At the r2SCAN level, RbSnI2Cl (Pnma, orthorhombic) shows a high-frequency dielectric constant ε_∞ (r2SCAN) of 5.45.
According to r2SCAN, BaSbO2Cl (Cmcm, orthorhombic) has a high-frequency dielectric constant ε_∞ (r2SCAN) of 3.77.
At the r2SCAN level, 1:2 ordered perovskite barium magnesium niobate shows a high-frequency dielectric constant ε_∞ (r2SCAN) of 4.49.
According to r2SCAN, LiSi2N3 (Cmc21, orthorhombic) has a high-frequency dielectric constant ε_∞ (r2SCAN) of 4.02.